{"compound": "Ba3Ti3O6(BO3)2", "space_group": "P-62m", "method": "TASK", "theoretical excess of the least direct gap over the band gap in TASK [eV]": 0.36}
{"compound": "monoclinic NaCuO2 (sodium cuprate(III))", "space_group": "C2/m, No. 12", "method": "TASK", "theoretical excess of the least direct gap over the band gap in TASK [eV]": 0.42}
{"compound": "orthorhombic CaBaGe", "space_group": "Pnma, No. 62", "method": "TASK", "theoretical excess of the least direct gap over the band gap in TASK [eV]": 0.00}
{"compound": "monoclinic AuLaO3", "space_group": "C2/m, No. 12", "method": "TASK", "theoretical excess of the least direct gap over the band gap in TASK [eV]": 0.02}
{"compound": "monoclinic TbSeO3F", "space_group": "P21/m, No. 11", "method": "TASK", "remark": "4f levels left out", "theoretical excess of the least direct gap over the band gap in TASK [eV]": 0.12}
{"compound": "orthorhombic AlBa3Sb3", "space_group": "Cmce, No. 64", "method": "TASK", "theoretical excess of the least direct gap over the band gap in TASK [eV]": 0.00}
{"compound": "orthorhombic InAc3S6", "space_group": "Cmc21, No. 36", "method": "TASK", "theoretical excess of the least direct gap over the band gap in TASK [eV]": 0.19}
{"compound": "LiNbO3-type zinc metatitanate", "method": "TASK", "theoretical excess of the least direct gap over the band gap in TASK [eV]": 0.06}
{"compound": "Ba2CuScO4", "space_group": "P4/mmm", "method": "TASK", "theoretical excess of the least direct gap over the band gap in TASK [eV]": 0.06}
{"compound": "tetragonal AlGaBaS4", "space_group": "P4/nbm, No. 125", "method": "TASK", "theoretical excess of the least direct gap over the band gap in TASK [eV]": 0.37}
{"compound": "MgCdGe2P4", "space_group": "I-4", "method": "TASK", "theoretical excess of the least direct gap over the band gap in TASK [eV]": 0.21}
{"compound": "orthorhombic Ag2SiSe3", "space_group": "Cmc21, No. 36", "method": "TASK", "theoretical excess of the least direct gap over the band gap in TASK [eV]": 0.29}
{"compound": "yavapaiite-type BaGeP2O8", "method": "TASK", "theoretical excess of the least direct gap over the band gap in TASK [eV]": 0.00}
{"compound": "monoclinic CuRb3O2", "space_group": "P21/c, No. 14", "method": "TASK", "theoretical excess of the least direct gap over the band gap in TASK [eV]": 0.01}
{"compound": "hashemite (barium chromate)", "method": "TASK", "theoretical excess of the least direct gap over the band gap in TASK [eV]": 0.02}
{"compound": "tetragonal PdLa2BaO5", "space_group": "P4/mbm, No. 127", "method": "TASK", "theoretical excess of the least direct gap over the band gap in TASK [eV]": 0.05}